First-principles data

Task: estimate the DFT (r2SCAN) result for Zn2Mn3RuO8 (space group P-1) (remark: the magnetic order is undecided).
Answer: magnetic moment per atom 0.21 Bohr magnetons per atom

Q: What does DFT (PBE) give for FeNiAs (space group P4/nmm)?
A: The magnetic moment per atom is 0.00 Bohr magnetons per atom.

Q: What does DFT (r2SCAN) give for LiSbS$_2$ (space group C2/m)?
A: The magnetic moment per atom is 0.00 Bohr magnetons per atom.

Q: What does DFT (r2SCAN) give for HfOF (space group I41md)?
A: The magnetic moment per atom is 0.00 Bohr magnetons per atom.

Task: estimate the DFT (r2SCAN) result for Mn$_2$TiO$_6$ (space group P4$_2$/mnm).
Answer: magnetic moment per atom 0.00 Bohr magnetons per atom

Task: estimate the r2SCAN+U result for Mn$_3$F$_7$ (space group P$\bar{1}$).
Answer: magnetic moment per atom 0.00 Bohr magnetons per atom

Q: What does DFT (r2SCAN) give for CaCdZnN$_2$ (space group P3m1)?
A: The magnetic moment per atom is 0.00 Bohr magnetons per atom.

Task: estimate the r2SCAN+rVV10 result for InCrSe$_3$ (space group P$\bar{3}$m1) (remark: the magnetic order is undecided).
Answer: magnetic moment per atom 0.60 Bohr magnetons per atom